Formula & Space group & System & Theory & Remark & Result \\
\hline
AlAs & F-43m, cubic & H_i at the As-terminated core of the 30° Shockley partial, Burgers vector 1/6⟨112⟩, line along ⟨110⟩, glide plane (111), core structure: glide set, with its core atoms paired along the line, one defect per 16.1 Å of line & r2SCAN & - & distance from H to its nearest atom (in the bulk, charge -1) 1.85 Å; Löwdin charge of H (in the bulk, charge -1) -0.24 e \\
hydroxylated (101) face of α-cristobalite SiO$_{2}$ with 4.9 OH nm⁻² present as single silanols & - & band of the Si-O stretch of OH bonded to Si (mixed with the motion of the slab's own bonds; one mode per cell) at the reacting site after the step O-Hf(OMe)3* + H2S → O-Hf(OMe)2(SH)* + MeOH (earlier: Hf(OMe)4 monomer binds at O-H and loses OMe as MeOH), 1.6 nm² per periodic cell & PBEsol & not checked against measurements; the product may have lower forms & infrared intensity (per cell, field normal to the surface) 15 km/mol \\
amorphous In-Ga oxide (In:Ga = 3:1) & - & O atom (bonded to 4 In; 2.39 Å from the defect) at interstitial H (charge -1; as H on metal; nearest metals In at 2.0 Å, In at 2.1 Å, In at 2.1 Å, In at 2.4 Å and In at 4.0 Å) & r2SCAN & such values missed their lab check; a learned potential made the glass; usually not the lowest form at this charge & quadrupole coupling C_Q of ¹⁷O -1.77 MHz; field-gradient asymmetry η 0.43 \\
h-BN & P6$_{3}$/mmc, hexagonal & C$_\text{N}$–H$_\text{i}$, at the measured lattice, charge -1, spin 1/2, about C3v symmetry, nucleus: B with 2 N at 1.45 Å and 1 C at 1.51 Å, 2.16 Å from the atom with the most spin, mean of 3 alike & DD-PBE0 on HSE06 geometries & this charge is never the stable one & isotropic ¹¹B hyperfine coupling a 5.14 MHz; axial ¹¹B hyperfine coupling b (A∥ = a + 2b) 5.11 MHz; quadrupole coupling eQVzz/h of ¹¹B 3.99 MHz; net spin on the atom (in its Voronoi cell) 0.070 electrons \\
SiO$_{2}$/4H-SiC (polar faces) & - & C atom (bonded to 3 Si at 1.79 to 1.80 Å; 2.0 Å from the defect's centre; 5.9 Å into the 4H-SiC from the interface at the C face (000-1) of 4H-SiC) at a Si vacancy (charge -2; spin moment 2 μB; 3.8 Å into the 4H-SiC from the interface at the C face (000-1) of 4H-SiC) in a stack & PBEsol ΔSCF on HSE06 geometries & atoms' shifts narrowly missed their lab check; one small model of the interface; the mean of any spin-split line & core-level C 1s binding-energy shift (relative to the same atom without the defect) -2.39 eV \\
Si$_{2}$H$_{6}$* dissociation to 2 SiH$_{3}$* on NiSi$_{2}$(111) (Si-terminated) with a preadsorbed CO coverage of 7.8 nm⁻² & - & slab cell with a surface area of 1.15 nm² & RPBE//rev-vdW-DF2 & the layer has a lower arrangement that the search missed; counts from the reactant's rearranged layer; the top may be too high, as its layer is in a higher form than the reactant's; the layer is metastable & energy of the transition state relative to the gas-phase reactant 2.11 eV; energy of the transition state less that on the clean surface, both relative to the gas 0.85 eV \\
atomic O on Me-amd-precovered (1.9 nm⁻²) Ru(0001) & - & 1.59 nm² cell, Me-amd: N,N'-dimethylacetamidinate & r2SCAN+rVV10//rev-vdW-DF2 & the same calculation in rev-vdW-DF2 missed its lab check on clean surfaces & formation energy (against H2O(g) and H2(g)) -0.70 eV \\
Ir_i in amorphous TiSi$_{2}$O$_{6}$ & - & charge q = 0, average of all cells & DD-PBE0 on r2SCAN geometries & not checked against measurements; a learned potential made the glass & barrier to migrate 10 Å from its lowest site 2.02 eV \\